Simulation summary

Q: What does HSE give for the (11-20) surface of Cr2GaN (R3m) (8.5 Å film)?
A: The density of states within about 0.2 eV of the Fermi level is 0.257 states/eV per atom and the spin polarisation near the Fermi level is 16.56 %.